DFT results

Within MS-B86bl, a (001) film of CoSe2 (about 10 Å thick) is found to have a workfunction of 5.22 eV.
The (110) surface of MgMn2Rh3 in P4/mmm (8.5 Å film) was studied in DFT-r2SCAN, where its workfunction equals 4.42 eV.
N4NbTaTi2(100) surface in I4/mmm, tetragonal (4.3 Å film) was studied in HSEsol (remark: doubtful), where its workfunction equals 2.58 eV.
Within DFT-HSE06, CuScY(110) surface in I4mm, tetragonal (7.0 Å film) is found to have a workfunction of 2.96 eV.